Computed values

Within a mean-field microkinetic model on RPBE//rev-vdW-DF2 (worse than guessing on published processes), thermal ALD of W on W(110) from W(C6H6)2, then CH3OH (doses: 10 Pa for 2 s then 100 Pa for 10 s, with 5 s purges) (remark: this model missed its lab check; the model has no sink for the precursor's carbon, so any that stays limits growth; saturation is unsure, as dense layers rebuild the surface; no growth of W, with solid WC favoured; that may be false, as this functional puts deposition too far uphill) is found to have a net areal density of W atoms added per cycle at 100 °C of 0.00 atoms/nm², a net areal density of W atoms added per cycle at 200 °C of 0.00 atoms/nm², a net areal density of W atoms added per cycle at 300 °C of 0.00 atoms/nm² and a net areal density of W atoms added per cycle at 400 °C of 0.00 atoms/nm².